Computed values

Q: What does r2SCAN+rVV10 give for tetragonal KInI₂ (space group No. 123)?
A: The energy above hull is 30 meV/atom, the cohesive energy is 2.70 eV/atom, the density is 4.05 g/cm³ and the formation energy with spin-orbit coupling is -1.062 eV/atom.

Q: What does r2SCAN+rVV10 give for SrY2Se3 (space group Immm)?
A: The nearest neighbours (Y–Se) is 2.89 Å and the nearest neighbours (Sr–Se) is 2.95 Å.

Task: estimate the r2SCAN+rVV10 result for monoclinic C₉H₁₀O₂ (space group No. 4).
Answer: distance to the next valence band 0.00 eV

Q: What does r2SCAN shifted to the HSE06 gap give for orthorhombic BaVN₂ (space group No. 64)?
A: The refractive index at long wavelengths is 3.21, the electronic permittivity is 10.3, the refractive index at 589 nm is 3.07, the birefringence at long wavelengths is 0.732, the birefringence at 589 nm is 2.160 and the onset of direct absorption at 1 per μm is 1.32 eV.

Q: What does r2SCAN shifted to the HSE06 gap give for monoclinic K₃Dy₂ErO₆ (space group No. 12) (remark: 4f levels left out)?
A: The onset of direct absorption at 1 per μm is 5.75 eV, the calculated onset above band gap is 0.19 eV, the onset of direct absorption at 10 per μm is 5.88 eV, the direct absorption at 589 nm is 0.00 per μm and the efficiency of an ideal solar cell 0.5 μm thick by direct absorption is 0.0 %.

Task: estimate the DFT-r2SCAN result for hexagonal SrPt₄Ga₆ (space group No. 187).
Answer: states at the Fermi level per eV per atom of its element (Sr 4d) 0.30, states at the Fermi level per eV per atom of its element (Pt 5d) 0.27, states at the Fermi level per eV per atom of its element (Ga 4s) 0.095 and states at the Fermi level per eV per atom of its element (Ga 4p) 0.31

Q: What does DFT-r2SCAN give for cubic Cs₂TiF₆ (cesium hexafluorotitanate) (space group No. 225)?
A: The mean electron effective mass is 41.00 electron masses.

Task: estimate the DFT-r2SCAN result for MoGa (space group P4/nmm).
Answer: mean Bader charge (Mo) 0.09 e and mean Bader charge (Ga) -0.09 e

Task: estimate the DFT-r2SCAN result for tetragonal SrNi₂As₂ (space group No. 139).
Answer: unscreened plasma energy of free electrons 4.50 eV, least unscreened plasma energy over polarisations 3.23 eV, lowest plasmon 15.60 eV, plasmonic quality −ε1/ε2 at 633 nm 0.20, sunlight absorbed by an opaque piece 43 % and daylight through a 10 nm film 48 %

Q: What does r2SCAN+rVV10 give for monoclinic Y₄AsTe₂S (space group No. 10)?
A: The elastic constant (C44) is 63.5 GPa, the elastic constant (C55) is 63.0 GPa, the elastic constant (C66) is 49.5 GPa, the elastic constant (C15) is -24.2 GPa, the elastic constant (C25) is 24.1 GPa and the elastic constant (C35) is 0.0 GPa.

Q: What does DFT-r2SCAN give for orthorhombic Sc₃IrZn₂ (space group No. 65)?
A: The mean Bader basin volume (Sc) is 11.2 Å³, the mean Bader basin volume (Ir) is 28.5 Å³ and the mean Bader basin volume (Zn) is 22.2 Å³.

Task: estimate the r2SCAN+U result for rhombohedral SrNi₂(PO₄)₂ (space group No. 148).
Answer: electron mass (in the ab plane) 44 m_e

Q: What does DFT-r2SCAN give for orthorhombic Ca₄Pt₃Au (space group No. 25)?
A: The permittivity at 633 nm (ε1) is 4.2 and the permittivity at 633 nm (ε2) is 17.

Task: estimate the DFT-r2SCAN result for orthorhombic BaIr₂Ga₃ (space group No. 63).
Answer: interband ε2 (3 eV) 7.7 and interband ε2 (5 eV) 8.0

Q: What does r2SCAN+rVV10 give for monoclinic Mn₂ZrTe₄ (space group No. 12)?
A: The electrons per atom (filled shells, Te 5p) is 4.6 and the band centre from the Fermi level (filled shells, Te 5p) is -2.94 eV.

Task: estimate the DFT-r2SCAN result for tetragonal Ca₂IrZn₃Ga₄ (space group No. 115).
Answer: states at the Fermi level 0.38 per eV per atom